Calculations on a Hf atom (in Cl3Hf; bonded to 3 Cl, and to O of the surface) of the adsorbed product of the step O-H* + HfCl4 → O-HfCl3* + HCl on α-cristobalite SiO2(101) with 2.4 OSiMe3 and 2.4 OH per nm² (coverage 0.61 per nm²) with HSE06 ΔSCF on r2SCAN+rVV10 geometries (remark: its lab check passed, but had no case like this; one of several forms of this termination; its calibration, in a metal, may not carry over; the product may have lower forms; less sure for a transition metal in a compound) yield a Hf 4f7/2 BE (vs. E_vac of the adsorbate-free surface, one-point calibration to experiment) of 22.77 eV. With HSE06 ΔSCF on r2SCAN+rVV10 geometries, we obtain for a Hf atom (in C12H15HfO; bonded to O and 10 C, and to O of the surface) of the adsorbed product of the step O-Hf(MeCp)2(OMe)* + H2O → O-Hf(MeCp)2(OH)* + MeOH (earlier: Hf(MeCp)2Me(OMe) binds at O-H and loses Me as CH4) on OH-terminated m-HfO2(-111) (terminal OH: 2.3 nm⁻², bridging OH: 2.3 nm⁻²) (at a coverage of 0.76/nm²) (remark: its lab check passed, but had no case like this; its calibration, in a metal, may not carry over; the product may have lower forms; less sure for a transition metal in a compound) a Hf 4f7/2 BE (vs. E_vac of the adsorbate-free surface, one-point calibration to experiment) of 21.20 eV. Calculations on a Hf atom (bonded to 3 N and 5 C, and to O of the surface) of intact adsorbed HfCp(NMe2)3 on OH-terminated amorphous InGaZnO4 (6.9 OH nm⁻²) (at a coverage of 0.86/nm²) with r2SCAN ΔSCF on r2SCAN+rVV10 geometries (remark: its lab check passed, but had no case like this; one small patch, and a learned potential made the glass; the surface is metastable, as it has a lower form; its calibration, in a metal, may not carry over; less sure for a transition metal in a compound) yield a Hf 4f7/2 BE (vs. E_vac of the adsorbate-free surface, one-point calibration to experiment) of 20.87 eV.